{"compound": "MgZnSe2", "space_group": "P-4m2", "system": "In on Mg's site, an ordered alloy, with the pure elements as reservoirs", "method": "r2SCAN+rVV10 with HSE06 band edges", "remark": "not checked against measurements", "formation energy with Fermi level in mid gap [eV]": 1.44, "most stable charge with Fermi level in mid gap [e]": 1}
{"compound": "MgZnO2", "space_group": "Pmc21", "system": "Mo on Mg's site, an ordered alloy, with the pure elements as reservoirs", "method": "rev-vdW-DF2 with HSE06 band edges", "remark": "an unsure finite-size correction; not checked against measurements", "formation energy with Fermi level in mid gap [eV]": 2.96, "most stable charge with Fermi level in mid gap [e]": 2}